{"compound": "Y2Si4CN6", "space_group": "#14", "system": "site: Y1", "method": "r²SCAN+U, at the excited state's structure", "depth of Ce³⁺'s 5d level below the conduction band [eV]": 0.84}
{"compound": "YBO3", "space_group": "#63", "method": "PBEsol, at the excited state's structure", "depth of Ce³⁺'s 5d level below the conduction band [eV]": 0.86}